crystal	system	functional	remark	result
bare Cu(111) substrate	ordered monolayer of the carboxylic acid C7HF5O2 (R-COOH → RCOO* + ½ H2, R = pentafluorophenyl), 3.64 molecules/nm², 2 per cell	BEEF-vdW on rev-vdW-DF2 geometries	this kind of calculation missed its lab check; such changes were mostly too negative	work function change upon coating 0.42 eV
bare Mo(110) substrate	ordered monolayer of the thiol C4H10S (R-SH → RS* + ½ H2, R = butyl), 4.77 molecules/nm², 1 per cell	rev-vdW-DF2	this kind of calculation missed its lab check; such changes were mostly too negative	work function change upon coating -2.26 eV
bare monoclinic HfO2(001)	ordered monolayer of the amine C6H7N (R-NH2 → RNH2*, R = phenyl), 2.53 molecules per nm², 2 per cell	optB88-vdW on rev-vdW-DF2 geometries	this kind of calculation missed its lab check; such changes were mostly too negative; includes a rearrangement of the surface	ΔΦ (vacuum level shift, no band bending) -1.51 eV
α-Al2O3 (surface orientation (0001), no adsorbates)	ordered monolayer of the carboxylic acid C11H5F17O2 (R-COOH → RCOO* + H*, R = 1H,1H,2H,2H-perfluorodecyl, H* on a surface anion), 2.56 molecules/nm², 1 per cell	r2SCAN+rVV10 on rev-vdW-DF2 geometries	this kind of calculation missed its lab check; such changes were mostly too negative	ΔΦ (vacuum level shift, no band bending) 0.40 eV
bare Co(0001) substrate	ordered monolayer of the thiol C11H24OS (R-SH → RS* + ½ H2, R = 11-hydroxyundecyl), 3.81 molecules/nm², 1 per cell	rev-vdW-DF2	this kind of calculation missed its lab check; such changes were mostly too negative	work function change upon coating -2.70 eV
bare W(110) substrate	ordered monolayer of the thiol C2H6S (R-SH → RS* + ½ H2, R = ethyl), 4.72 molecules/nm², 1 per cell	BEEF-vdW on rev-vdW-DF2 geometries	this kind of calculation missed its lab check; such changes were mostly too negative	work function change upon coating -1.97 eV